When calcite-type nickel carbonate is calculated with LDA, the computed largest Eg near the Fermi energy is 1.273 eV and the computed HOMO-LUMO gap is 1.273 eV.